DFT results

Formula & Space group & Theory & Remark & Y2Ir2O7–In2Ir2O7 mixing energy (Fd-3m endmembers as reference) [meV/atom] \\
\hline
Ir4In3YO14 & R-3m & HSE06 & doubtful & -44.16 \\